DFT results

Compound; Symmetry; Method; Remark; Pb2Sn2Se3Te–Ge2Sn2Se3Te mixing energy (Amm2 endmembers as reference) [meV/atom]
PbGeSn2Se3Te; Amm2; HISS; doubtful: it includes the strain energy of another functional's geometry; -6.487